When the neutral As$_{\mathrm{Ga}}$ defect in AlGa$_{2}$As$_{3}$ (Cm) (30-atom cell) is calculated with GGA-PBE, the average outward displacement of the defect's nearest neighbors is 0.113 Å and the greatest distance moved by any host atom is 0.123 Å.
We ran GGA-PBE on the neutral V_N defect (site 6 of 8) in ordered In0.5Ga0.25Al0.25N (Cm, No. 8) (32-atom supercell) and found that its average outward displacement of the defect's nearest neighbors is 0.061 Å and its greatest distance moved by any host atom is 0.398 Å.
When the neutral V$_{\mathrm{Ti}}$ defect in Ti$_{2}$HfC$_{3}$ (P$\bar{3}$m1) (24-atom cell) is calculated with r²SCAN, the average outward displacement of the defect's nearest neighbors is 0.081 Å and the greatest distance moved by any host atom is 0.082 Å.
We ran GGA-PBEsol on the neutral V$_{\mathrm{Mg}}$ defect in Zn$_{2}$MgO$_{3}$ (I$\bar{4}$m2) (under -2.4% of biaxial strain in the (001) plane, 30-atom cell) and found that its average outward displacement of the defect's nearest neighbors is 0.159 Å and its greatest distance moved by any host atom is 0.168 Å.
When a neutral Ge vacancy (site 4 of 5) in SnGe5Si2 (R3m) (32-atom cell) is calculated with GGA-PBE, the average outward displacement of the defect's nearest neighbors is -0.308 Å and the greatest distance moved by any host atom is 0.438 Å.
We ran GGA-PBEsol on the neutral V$_{\mathrm{N}}$ defect in Nb$_{2}$CN (P$\bar{3}$m1) (under +2% of biaxial strain in the (0001) plane, 36-atom cell) and found that its average outward displacement of the defect's nearest neighbors is 0.028 Å and its greatest distance moved by any host atom is 0.105 Å.
We ran GGA-PBE on a neutral O vacancy in alpha-Al2O3 (R-3c) (40-atom cell) and found that its average outward displacement of the defect's nearest neighbors is -0.042 Å and its greatest distance moved by any host atom is 0.111 Å.
We ran r²SCAN on a neutral Al vacancy in MnAl2O4 spinel (Fd-3m) (28-atom cell) and found that its average outward displacement of the defect's nearest neighbors is 0.249 Å and its greatest distance moved by any host atom is 0.359 Å.
We ran GGA-PBE on the neutral V$_{\mathrm{Si}}$ defect (next to 2 Si and 2 Sn) in SnGeSi$_{4}$ (Imm2) (30-atom cell) and found that its average outward displacement of the defect's nearest neighbors is -0.452 Å and its greatest distance moved by any host atom is 1.847 Å.
When the neutral V$_{\mathrm{Al}}$ defect in wurtzite aluminum phosphide (36-atom cell) is calculated with GGA-PBEsol, the average outward displacement of the defect's nearest neighbors is -0.087 Å and the greatest distance moved by any host atom is 0.089 Å.
We ran GGA-PBEsol on the neutral V$_{\mathrm{Cu}}$ defect in Mn$_{2}$Cu$_{2}$AsSb (P4mm) (24-atom cell) (remark: not the ground state) and found that its average outward displacement of the defect's nearest neighbors is -0.041 Å and its greatest distance moved by any host atom is 0.452 Å.
We ran PBE+D3(BJ) on the neutral V$_{\mathrm{Cl}}$ defect (2-fold site) in zirconium tetrachloride (P2/c) (30-atom cell) and found that its average outward displacement of the defect's nearest neighbors is 0.320 Å and its greatest distance moved by any host atom is 0.383 Å.
We ran PBE+D3(BJ) on a neutral Te-on-S antisite in TiSTe (P3m1) (27-atom cell) and found that its average outward displacement of the defect's nearest neighbors is 0.085 Å and its greatest distance moved by any host atom is 0.096 Å.
When the neutral V$_{\mathrm{Ga}}$ defect (site 1 of 2) in ordered In$_{0.5}$Ga$_{0.5}$N (P3m1) (under +1.5% of biaxial strain in the (0001) plane (on the ordered crystal's own axes), 32-atom cell) is calculated with GGA-PBEsol, the average outward displacement of the defect's nearest neighbors is 0.269 Å and the greatest distance moved by any host atom is 0.287 Å.
We ran rVV10 on the neutral W$_{\mathrm{Te}}$ defect (site 3 of 4) in ordered W$_{0.25}$Mo$_{0.75}$Te$_{2}$ (P$\bar{6}$m2) (36-atom cell) and found that its average outward displacement of the defect's nearest neighbors is -0.177 Å and its greatest distance moved by any host atom is 0.177 Å.
When the neutral V$_{\mathrm{Ga}}$ defect (site 1 of 2) in ordered In$_{0.2}$Ga$_{0.8}$P (Imm2) (30-atom cell) is calculated with GGA-PBE, the average outward displacement of the defect's nearest neighbors is -0.155 Å and the greatest distance moved by any host atom is 0.280 Å.